Simulation summary

At the DFT-r2SCAN level, Ba5Hg in #12 shows a density of 4.41 g/cm³, a cohesive energy of 1.98 eV/atom and a states at Fermi level of 0.96 per eV per atom.